First-principles data

* Sr4AlIn3 [Pm]: r2SCAN meta-GGA (remark: doubtful: the cell and its end members may not have kept one structure) excess enthalpy over a mechanical mixture of R3̄m SrAl and R3̄m SrIn 31.74 meV per atom